Simulation summary

Calculations on Sn on Hf's site next to interstitial Cu in monoclinic HfO2 [P21/c] (charge +1, atom: O with 1 Cu at 1.99 Å, 3 Hf at 2.20 to 2.40 Å and 1 Sn at 2.21 Å, 2.0 Å from the defect) with PBEsol ΔSCF on r²SCAN geometries (remark: such values missed their lab check) yield an O 1s binding energy shift with respect to the corresponding site in the pristine bulk of 0.59 eV and an O 1s BE shift referenced to the mean over O sites in the pristine host of 0.83 eV.